Calculated properties

- ordered Hf0.5Zr0.5Ni (space group Pmma, No. 51): r2SCAN volume 16 Å³/atom
- NaY11Zr3TcO24 (space group P1, No. 1): r2SCAN formation energy per atom -3.6 eV atom⁻¹
- GdAg15Al7[BO3(OH)](BO4)7 (space group P1): r2SCAN formation energy per atom -1.9 eV atom⁻¹
- BaMo2O5 (space group P2/m, No. 10): r2SCAN incompressibility 193 GPa
- LaBi3S6 (space group P21/m): HSE06 calculated lowest direct bandgap 2.05 eV
- spinel MnO2: r2SCAN+U rigidity modulus 75 GPa, Young's modulus (Y) 185 GPa
- B11C3N10 (space group P-6m2): r2SCAN calculated band gap E_g 0.7 eV
- D022 TaAl3: r2SCAN magnetization M 0.0 μB per atom